Simulation summary

Formula; Symmetry; System; Functional; Surface energy per unit area [J/m²]
(110)-oriented intermetallic SrCa₅Mg₄ surface; P4/mmm; 5.6-Å-thick slab; SevenNet-l3i5 (machine-learned potential); 0.30
niobium cobalt germanide (NbCoGe); Pnma; (001) surface, 14.2-Å-thick slab; PBEsol; 3.03